DFT results

Within PBEsol, r-Al2Ti is found to have an electronic density of states near the Fermi level (within about 0.4 eV) of 0.451 states/eV per atom.
Nb2SnReSe8 [Cm] (+2.25% uniaxial strain along [010]) was studied in LDA, where its electronic density of states near the Fermi level (within about 0.4 eV) equals 0.426 states/eV per atom.